First-principles data

| Compound | Space group | Method | Result |
|---|---|---|---|
| Cr2N | P-31m | DFT-r2SCAN | product of resistivity and electron mean free path along the least favourable axis 26.4 ×10⁻¹⁶ Ω m² |
| Ag3PdF8 | C222 | DFT-r2SCAN | product of resistivity and electron mean free path along the least favourable axis 257 ×10⁻¹⁶ Ω m²; spin polarization of the current -77 % |
| WPt2Ag | #123 | DFT-r2SCAN | product of resistivity and electron mean free path along the least favourable axis 11.4 ×10⁻¹⁶ Ω m² |
| Sr2AuSi2 | C2/m | DFT-r2SCAN | product of resistivity and electron mean free path along the least favourable axis 65.5 ×10⁻¹⁶ Ω m² |
| SrPd2GaAs | P4/nmm | DFT-r2SCAN | product of resistivity and electron mean free path along the least favourable axis 16.5 ×10⁻¹⁶ Ω m² |
| CaAgSn | #44 | DFT-r2SCAN | product of resistivity and electron mean free path along the least favourable axis 83.4 ×10⁻¹⁶ Ω m² |
| La5Ru2Bi | #140 | DFT-r2SCAN | product of resistivity and electron mean free path along the least favourable axis 34.8 ×10⁻¹⁶ Ω m² |
| Sc2IrZn | #123 | DFT-r2SCAN | product of resistivity and electron mean free path along the least favourable axis 19.8 ×10⁻¹⁶ Ω m² |
| YAgAu | #129 | DFT-r2SCAN | product of resistivity and electron mean free path along the least favourable axis 24.2 ×10⁻¹⁶ Ω m² |
| Ti3InO | #74 | DFT-r2SCAN | product of resistivity and electron mean free path along the least favourable axis 86.1 ×10⁻¹⁶ Ω m² |
| Sc4Nb2Sn3C3 | C2/c | DFT-r2SCAN | product of resistivity and electron mean free path along the least favourable axis 44.1 ×10⁻¹⁶ Ω m² |
| YCoAg | #63 | DFT-r2SCAN | product of resistivity and electron mean free path along the least favourable axis 25.2 ×10⁻¹⁶ Ω m² |
| Sc6NiRh5 | #71 | DFT-r2SCAN | product of resistivity and electron mean free path along the least favourable axis 17.6 ×10⁻¹⁶ Ω m² |
| HfTiCAs | #187 | DFT-r2SCAN | product of resistivity and electron mean free path along the least favourable axis 22.7 ×10⁻¹⁶ Ω m² |
| Sc5WRu6 | #65 | DFT-r2SCAN | product of resistivity and electron mean free path along the least favourable axis 13.0 ×10⁻¹⁶ Ω m² |
| TbMn6Sn6 | #191 | DFT-r2SCAN | product of resistivity and electron mean free path along the least favourable axis 25.9 ×10⁻¹⁶ Ω m²; spin polarization of the current 42 % |
| Mg3RuPd2In3 | #189 | DFT-r2SCAN | product of resistivity and electron mean free path along the least favourable axis 20.2 ×10⁻¹⁶ Ω m² |
| BaAu2SiTe4 | I-42m | r2SCAN+rVV10 | product of resistivity and electron mean free path along the least favourable axis 299 ×10⁻¹⁶ Ω m² |
| La8Mg2In | #12 | DFT-r2SCAN | product of resistivity and electron mean free path along the least favourable axis 32.7 ×10⁻¹⁶ Ω m² |
| Sc3TiN4 | #65 | DFT-r2SCAN | product of resistivity and electron mean free path along the least favourable axis 16.9 ×10⁻¹⁶ Ω m² |
| La2Pd5Zn4 | #69 | DFT-r2SCAN | product of resistivity and electron mean free path along the least favourable axis 31.0 ×10⁻¹⁶ Ω m² |
| SrIrSb2 | #71 | r2SCAN+rVV10 | product of resistivity and electron mean free path along the least favourable axis 46.8 ×10⁻¹⁶ Ω m² |
| BaGa2Si2 | #62 | DFT-r2SCAN | product of resistivity and electron mean free path along the least favourable axis 171 ×10⁻¹⁶ Ω m² |
| Li2ZnGe | #194 | DFT-r2SCAN | product of resistivity and electron mean free path along the least favourable axis 158 ×10⁻¹⁶ Ω m² |